Crystal	Symmetry	System	Theory	Remark	Result
HfS2	P-3m1	1T, uniaxial stress, tensile along [10-10], other stress components fully relaxed	HSE06 on r²SCAN+rVV10 geometries	the same calculation in r2SCAN+rVV10 missed its lab check; in r2SCAN+rVV10 an instability sets in before the peak	ideal tensile strength (estimated at r2SCAN+rVV10's peak strain) 17.7 GPa
interstitial C at the Σ5 (310)[001] symmetric tilt grain boundary in bcc Mo	-	carbon at an areal density of one atom per 0.31 nm² of interface, tensile loading normal to the interface at 0 K, no transverse strain allowed, 52-site bicrystal with a minimum width of 5.2 Å and interfaces 13 Å apart	GGA-PBEsol	not checked against measurements; usually a few % past an instability	ideal tensile strength (the highest normal stress) 34.0 GPa
Ru solute occupying a host-atom site in the Σ5 (210)/[001] symmetric tilt GB of fcc Cu	-	ruthenium at an areal density of one atom per 0.14 nm² of interface, tensile loading normal to the interface at 0 K, no transverse strain allowed, 30-site bicrystal with a minimum width of 3.6 Å and interfaces 12 Å apart	GGA-PBEsol	not checked against measurements; usually a few % past an instability	ideal tensile strength (the highest normal stress) 23.3 GPa
SiC	P63mc	wurtzite, uniaxial tension along [10-10], all other stress components relaxed	r²SCAN	this method missed its lab check	ideal tensile strength (first peak of the true stress) 55.4 GPa; ratio of the ideal strength to the Young's modulus 0.108
Co	P63/mmc	in tension along [2-1-13], other stresses relaxed	RPBE	the same calculation in PBEsol missed its lab check; in PBEsol an instability sets in before the peak	ideal tensile strength (first peak of the true stress) 15.5 GPa
NiAl3	Pnma	Fe3C-type structure (c < a < b), uniaxial tension along [010]	GGA-PBEsol	the same calculation in r2SCAN missed its lab check; in r2SCAN an instability sets in before the peak	ideal tensile strength (first peak of the true stress) 13.9 GPa
InAs	F-43m	constant hydrostatic P = 4 GPa, tension ∥ [100], other σij relaxed, σ and ε referenced to the state under P alone	GGA-PBEsol	not checked against measurements; in r2SCAN an instability sets in before the peak	ideal tensile strength (first peak of the true stress) 14.2 GPa; engineering tensile strain at the peak stress 27.5 %
WS2	P63/mmc	2H, tensile loading ∥ [2-1-10], uniaxial stress state	r²SCAN+rVV10	this method missed its lab check; the structure may change to another form before the highest stress	ideal tensile strength (first peak of the true stress) 21.5 GPa; ratio of the ideal strength to the Young's modulus 0.089
RhAl	Pm-3m	in tension along [111], other stresses relaxed	GGA-PBEsol	the same calculation in r2SCAN missed its lab check; in r2SCAN an instability sets in before the peak	ideal tensile strength (first peak of the true stress) 22.4 GPa
the Σ5 (210)[001] symmetric tilt grain boundary in CsCl-type NiAl	-	pulled along its normal at 0 K with the lateral lattice held, 88-site bicrystal 5.7 Å across at its narrowest with boundaries 14 Å apart, 450 eV cutoff	GGA-PBEsol	not checked against measurements; usually a few % past an instability	ideal tensile strength (the highest normal stress) 20.2 GPa
WC	P-6m2	structure type WC, [0001] tensile test at a constant 8 GPa confining pressure, otherwise relaxed, stress and strain zeroed after hydrostatic loading	GGA-PBEsol	not checked against measurements; in r2SCAN an instability sets in before the peak	ideal tensile strength (first peak of the true stress) 116.7 GPa; engineering tensile strain at the peak stress 30 %
GaSb	F-43m	[210] tensile deformation with full transverse and shear relaxation	GGA-PBEsol	the same calculation in r2SCAN missed its lab check	ideal tensile strength (first peak of the true stress) 8.42 GPa
W	Im-3m	ordered alloy with Hf on 1 of 16 W sites, neutral W15Hf supercell, space group Pm-3m, uniaxial tension along [100], transverse stresses relaxed	GGA-PBEsol	not checked against measurements; earlier instabilities weren't tested	ideal tensile strength (first peak of the true stress) 29.3 GPa; engineering tensile strain at the peak stress 15 %
Ru	Fm-3m	constant hydrostatic P = 4 GPa, tension ∥ [100], other σij relaxed, σ and ε referenced to the state under P alone	r²SCAN	not checked against measurements; in r2SCAN an instability sets in before the peak	ideal tensile strength (first peak of the true stress) 51.8 GPa; engineering tensile strain at the peak stress 22.5 %
Ag	Fm-3m	in tension along [100], other stresses relaxed	RPBE	the same calculation in r2SCAN missed its lab check; in r2SCAN an instability sets in before the peak	ideal tensile strength (first peak of the true stress) 10.2 GPa
Mo2C	Pbcn	ζ-Fe2N structure type, a < c < b setting, uniaxial tensile stress along [001] with all other stress components relaxed to zero	GGA-PBEsol	the same calculation in r2SCAN missed its lab check; in r2SCAN an instability sets in before the peak	ideal tensile strength (first peak of the true stress) 39.5 GPa
HfC	Fm-3m	[111] tensile deformation with full transverse and shear relaxation	r²SCAN	this method missed its lab check; in r2SCAN an instability sets in before the peak	ideal tensile strength (first peak of the true stress) 87.2 GPa; ratio of the ideal strength to the Young's modulus 0.193
BN	P63mc	wurtzite, uniaxial tension along [2-1-10], all other stress components relaxed	r²SCAN	this method missed its lab check; in r2SCAN an instability sets in before the peak	ideal tensile strength (first peak of the true stress) 93.0 GPa; ratio of the ideal strength to the Young's modulus 0.098
Al3Sc	Pm-3m	L1_2 structure, uniaxial tension along [221], all other stress components relaxed	r²SCAN	this method missed its lab check	ideal tensile strength (first peak of the true stress) 12.6 GPa; ratio of the ideal strength to the Young's modulus 0.064
BeO	P63mc	wurtzite, uniaxial tension along [0001], all other stress components relaxed	r²SCAN	this method missed its lab check	ideal tensile strength (first peak of the true stress) 31.2 GPa; ratio of the ideal strength to the Young's modulus 0.067
TiN	Fm-3m	ordered alloy with B on 1 of 8 N sites, neutral Ti8N7B cell of symmetry Fm-3m, in tension along [100], other stresses relaxed	GGA-PBEsol	not checked against measurements; earlier instabilities weren't tested; the pure host has one before its peak	ideal tensile strength (first peak of the true stress) 32.8 GPa; engineering tensile strain at the peak stress 15 %
PtSi	Pnma	MnP-type phase, cell edges b < a < c, stretched along [100] with zero transverse and shear stresses	RPBE	the same calculation in r2SCAN missed its lab check; in r2SCAN the structure is unstable, or nearly so, even before it's strained; earlier instabilities weren't tested	ideal tensile strength (first peak of the true stress) 8.52 GPa